First-principles data

## In4AsPSb2 (Pm, No. 6)
PBE+D2 results
remark: doubtful: it includes the strain energy of another functional's geometry
energy of mixing from In2AsSb and In2PSb in the Pmn21 structure: 1.321 meV/atom